First-principles data

Crystal	Space group	Method	Result
monoclinic Cd₂PbCs₂Te₄	C2/m	r2SCAN+rVV10	Vzz at the Cs nucleus -2.58 ×10²¹ V/m²; cesium electric field gradient (EFG) asymmetry parameter 0.02; unsigned quadrupole coupling constant (QCC) of Cs 0.214 MHz; highest-frequency Cs NQR line 0.046 MHz; Vzz at the Pb nucleus 24.9 ×10²¹ V/m²; lead electric field gradient (EFG) asymmetry parameter 0.02
orthorhombic CdRh₂Gd₂	Immm	r²SCAN	Vzz at the Cd nucleus 17.7 ×10²¹ V/m²; cadmium electric field gradient (EFG) asymmetry parameter 0.50